DFT results

At the r²SCAN+rVV10 level, a pseudomorphic Zr overlayer on clean MgO(100) (1 monolayer) shows a work function of 4.09 eV, a shortest distance between the first layer and substrate O atoms of 2.33 Å, an abs(μ_spin) per atom (Hirshfeld, top layer) of 0.73 Bohr magnetons and a top-layer d-band center, εd − EF of 1.26 eV. At the rev-vdW-DF2 level, NH adlayer on the Al/Sc-terminated Al3Sc(111) surface (1.16 nm² cell) shows a work function at an adsorbate density of 6.9 nm⁻² of 2.77 eV, a q_Bader per adsorbate (average, 6.9 nm⁻²) of -1.58 e, a work function at an adsorbate density of 10.3 nm⁻² of 2.44 eV and a q_Bader per adsorbate (average, 10.3 nm⁻²) of -1.57 e. At the r²SCAN+rVV10 level, Re grown pseudomorphically on Al(111) (2 monolayers) shows a work function of 5.09 eV, a shortest distance between the first layer and substrate Al atoms of 2.70 Å, an abs(μ_spin) per atom (Hirshfeld, top layer) of 0.00 Bohr magnetons and a top-layer d-band center, εd − EF of -0.48 eV. According to r²SCAN+rVV10, Ti grown pseudomorphically on Rh(111) (3 monolayers) (remark: the slab's magnetism may be an artefact) has a work function of 4.57 eV, a shortest distance between the first layer and substrate Rh atoms of 2.65 Å, an abs(μ_spin) per atom (Hirshfeld, top layer) of 0.84 Bohr magnetons and a top-layer d-band center, εd − EF of 1.36 eV. According to r²SCAN, a free-standing 0.64 nm diameter [0001] nanowire of Os in P63/mmc (10 atoms per repeat) (remark: this method missed its lab check on elements' work functions; magnetic here, unlike the bulk, perhaps spuriously) has a work function of 4.66 eV. At the rev-vdW-DF2 level, a Me-amd overlayer on the mixed Ni/Si-terminated (111) face of NiSi (1.54 nm² cell, Me-amd: N,N'-dimethylacetamidinate) (remark: a forced packing, past saturation) shows a work function at an adsorbate density of 4.5 nm⁻² of 1.88 eV and a q_Bader per adsorbate (average, 4.5 nm⁻²) of -0.84 e. According to RPBE on rescaled r²SCAN geometries, a freestanding (111) thin film (t = 0.31 nm) of nickel disilicide in Fm-3m (3 atomic layers, both faces Si-terminated and cut 0.78 Å above the next Ni layer) (remark: this method missed its lab check on elements' work functions) has a work function of 4.34 eV. At the r²SCAN+rVV10 level, Rh grown pseudomorphically on Au(100) (3 monolayers) shows a work function of 4.92 eV, a shortest distance between the first layer and substrate Au atoms of 2.81 Å, a Bader charge per atom in the first layer of 0.06 e, an abs(μ_spin) per atom (Hirshfeld, top layer) of 0.60 Bohr magnetons and a top-layer d-band center, εd − EF of -1.53 eV. At the rev-vdW-DF2//r²SCAN+rVV10 level, Pd(111) + 1.3 H/nm² (adsorbed on the bare surface) (0.79 nm² cell) (remark: its electronic state is in doubt; r2SCAN+rVV10 missed its lab check on level shifts; r2SCAN+rVV10's magnetism here may be an artefact) shows a work function of 5.52 eV and a Δφ vs. the unmodified surface of 0.02 eV. At the PBEsol on rescaled r²SCAN geometries level, a freestanding (111) thin film (t = 3.91 nm) of aluminum in Fm-3m (17 atomic layers) (remark: this method missed its lab check on elements' work functions) shows a work function of 4.11 eV. At the rev-vdW-DF2 level, the NH* adlayer on Sc–Si-terminated ScSi(010) (axis lengths c < a < b) (1.16 nm² cell) (remark: the surface itself rearranges; lies above a mixture of thinner and denser layers in rev-vdW-DF2) shows a work function at an adsorbate density of 5.2 nm⁻² of 2.97 eV and a q_Bader per adsorbate (average, 5.2 nm⁻²) of -1.33 e. According to rev-vdW-DF2, adsorbed NO on the (111) surface of copper (0.9 nm² cell) has a work function at an adsorbate density of 14.4 nm⁻² of 6.16 eV, a q_Bader per adsorbate (average, 14.4 nm⁻²) of -0.36 e, a work function at an adsorbate density of 17.7 nm⁻² of 5.83 eV and a q_Bader per adsorbate (average, 17.7 nm⁻²) of -0.22 e. According to RPBE on rescaled r²SCAN geometries, a free-standing 1.95 nm thick (001) film of WSi2 in I4/mmm (15 atomic layers, both faces Si-terminated and cut 1.29 Å above the next W layer) (remark: this method missed its lab check on elements' work functions) has a work function of 4.44 eV. According to r²SCAN+rVV10, pseudomorphic Cu on TiN(111) with 1 ML O in place of the next N layer (3 monolayers) (remark: an idealized termination) has a work function of 4.35 eV, a shortest distance between the first layer and substrate O atoms of 1.95 Å, a Bader charge per atom in the first layer of 0.23 e, an abs(μ_spin) per atom (Hirshfeld, top layer) of 0.00 Bohr magnetons and a top-layer d-band center, εd − EF of -2.12 eV. According to rev-vdW-DF2, Si adatom overlayer on Mo(111) (1.2 nm² cell) has a work function at an adsorbate density of 0.8 nm⁻² of 4.37 eV, a q_Bader per adsorbate (average, 0.8 nm⁻²) of -0.48 e, a work function at an adsorbate density of 5.8 nm⁻² of 5.23 eV, a q_Bader per adsorbate (average, 5.8 nm⁻²) of -0.41 e, a work function at an adsorbate density of 6.7 nm⁻² of 5.22 eV and a q_Bader per adsorbate (average, 6.7 nm⁻²) of -0.35 e. At the rev-vdW-DF2 level, an adlayer of NH2 on Si-terminated C54-TiSi2(111) (1.36 nm² cell) (remark: the surface itself rearranges; lies above a mixture of thinner and denser layers in rev-vdW-DF2) shows a work function at an adsorbate density of 7.3 nm⁻² of 2.58 eV, a q_Bader per adsorbate (average, 7.3 nm⁻²) of -0.78 e, a work function at an adsorbate density of 8.8 nm⁻² of 2.51 eV and a q_Bader per adsorbate (average, 8.8 nm⁻²) of -0.77 e. At the rev-vdW-DF2//r²SCAN+rVV10 level, initially bare TiN(100), after adsorbing 5.6 H per nm² (0.71 nm² cell) (remark: a rebuilt layer, which a real surface needn't reach) shows a work function of 3.67 eV and a Δφ vs. the unmodified surface of 0.48 eV. According to r²SCAN, a freestanding (100) thin film (t = 0.8 nm) of copper dialuminide in I4/mcm (8 atomic layers, both faces Al-terminated and cut 1.09 Å above the next Al layer, with 3.5 F atoms/nm² adsorbed in an ordered layer on the top face) (remark: this method missed its lab check on elements' work functions) has an average work function of the top and bottom surfaces of 5.04 eV. At the r²SCAN+rVV10 level, a full inhibitor layer of hexafluoroacetylacetone (enol) (bound by Hhfac → C5HO2F6* + ½ H2) on clean W(110) surface (1.48 nm² cell, 2.0 molecules per nm²) shows a work function of 5.25 eV. According to r²SCAN, a freestanding (100) thin film (t = 0.66 nm) of cobalt monosilicide in P213 (12 atomic layers, both faces Co/Si-terminated and cut 1.32 Å above the next Co/Si layer) (remark: this method missed its lab check on elements' work functions; magnetic here, unlike the bulk, perhaps spuriously) has a work function of 4.74 eV. At the rev-vdW-DF2 level, an adsorbate layer of SiH on Mo3Si(110) with Si termination (1.35 nm² cell) shows a work function at an adsorbate density of 0.7 nm⁻² of 4.67 eV, a q_Bader per adsorbate (average, 0.7 nm⁻²) of -0.15 e, a work function at an adsorbate density of 3.0 nm⁻² of 4.50 eV, a q_Bader per adsorbate (average, 3.0 nm⁻²) of -0.13 e, a work function at an adsorbate density of 5.9 nm⁻² of 4.36 eV and a q_Bader per adsorbate (average, 5.9 nm⁻²) of -0.09 e. According to PBEsol on rescaled r²SCAN geometries, a freestanding (110) thin film (t = 0.68 nm) of iridium in Fm-3m (5 atomic layers, with 9.5 Cl atoms/nm² adsorbed in an ordered layer on the top face) (remark: this method missed its lab check on elements' work functions) has an average work function of the top and bottom surfaces of 5.48 eV. According to r²SCAN+rVV10, single Zn adatom on a free-standing pristine 1T-TiS2 monolayer (where it lands, in a periodic sheet of 48 atoms) has a work function on the side with the atom of 5.25 eV. At the r²SCAN+rVV10 level, Li single atom on freestanding graphene with a V6 hole (one C6 ring removed) edged by 6 substitutional O atoms (where it lands, in a periodic sheet of 66 atoms) shows a work function on the side with the atom of 3.11 eV. At the rev-vdW-DF2 level, an adlayer of Cp on Ni-terminated δ-Ni2Si(100) (axes b < a < c) (1.57 nm² cell) shows a work function at an adsorbate density of 0.6 nm⁻² of 4.49 eV, a q_Bader per adsorbate (average, 0.6 nm⁻²) of -0.29 e, a work function at an adsorbate density of 1.3 nm⁻² of 4.33 eV, a q_Bader per adsorbate (average, 1.3 nm⁻²) of -0.28 e, a work function at an adsorbate density of 1.9 nm⁻² of 4.12 eV and a q_Bader per adsorbate (average, 1.9 nm⁻²) of -0.30 e. According to rev-vdW-DF2, CH3C adlayer on the Hf/N-terminated HfN(100) surface (1.03 nm² cell) (remark: the program warned about an electronic state) has a work function at an adsorbate density of 3.9 nm⁻² of 2.86 eV, a q_Bader per adsorbate (average, 3.9 nm⁻²) of -0.61 e, a work function at an adsorbate density of 4.9 nm⁻² of 2.88 eV, a q_Bader per adsorbate (average, 4.9 nm⁻²) of -0.56 e, a work function at an adsorbate density of 5.8 nm⁻² of 3.08 eV and a q_Bader per adsorbate (average, 5.8 nm⁻²) of -0.55 e. According to rev-vdW-DF2//r²SCAN+rVV10, initially unpassivated NiAl(110) with nitrogen adsorbed to an areal density of 8.7 atoms/nm² (0.92 nm² cell) (remark: a rebuilt layer, which a real surface needn't reach; r2SCAN+rVV10 missed its lab check on level shifts; r2SCAN+rVV10's magnetism here may be an artefact; this coverage is unstable against its neighbours, or a lower structure was missed) has a work function of 4.08 eV and a Δφ vs. the unmodified surface of -0.81 eV. According to r²SCAN+rVV10, pseudomorphic Pt on Ir(111) (2 monolayers) has a work function of 5.82 eV, a shortest distance between the first layer and substrate Ir atoms of 2.75 Å, a Bader charge per atom in the first layer of -0.01 e, an abs(μ_spin) per atom (Hirshfeld, top layer) of 0.00 Bohr magnetons and a top-layer d-band center, εd − EF of -2.46 eV. At the rev-vdW-DF2 level, an adlayer of CO on Ru/Si-terminated CsCl-type RuSi(110) (0.97 nm² cell) shows a work function at an adsorbate density of 1.0 nm⁻² of 5.28 eV, a q_Bader per adsorbate (average, 1.0 nm⁻²) of -0.20 e, a work function at an adsorbate density of 4.1 nm⁻² of 5.64 eV, a q_Bader per adsorbate (average, 4.1 nm⁻²) of -0.19 e, a work function at an adsorbate density of 6.2 nm⁻² of 5.67 eV and a q_Bader per adsorbate (average, 6.2 nm⁻²) of -0.19 e. At the r²SCAN level, a free-standing 0.62 nm diameter [100] nanowire of NbAs in I41md (6 atoms per repeat, as Nb3As3) (remark: this method missed its lab check on elements' work functions) shows a work function of 4.29 eV. At the rev-vdW-DF2 level, the Si-terminated hexagonal MoSi2(10-11) surface with a layer of adsorbed P atoms (1.07 nm² cell) (remark: the surface itself rearranges) shows a work function at an adsorbate density of 13.1 nm⁻² of 4.84 eV, a q_Bader per adsorbate (average, 13.1 nm⁻²) of -0.53 e, a work function at an adsorbate density of 15.0 nm⁻² of 4.78 eV and a q_Bader per adsorbate (average, 15.0 nm⁻²) of -0.38 e. According to rev-vdW-DF2, an adlayer of NbCp on Si-terminated NbSi2(10-12) (2.05 nm² cell) (remark: the surface itself rearranges; lies above a mixture of thinner and denser layers in rev-vdW-DF2) has a work function at an adsorbate density of 4.4 nm⁻² of 3.70 eV and a q_Bader per adsorbate (average, 4.4 nm⁻²) of 0.44 e.